Simulation summary

Zr2AuAg3K4S8 (space group No. 5), +0.8% uniaxial strain along [001] | DFT (PBEsol) (remark: doubtful) | harmonic average of the effective mass of holes over crystal directions 0.763 mₑ